Formula; Space group; Case; Method; Surface energy [J/m2]
Ti3Fe2Al; P4/mmm; (101) surface, 5.6 Å film; EAM (force field); 1.56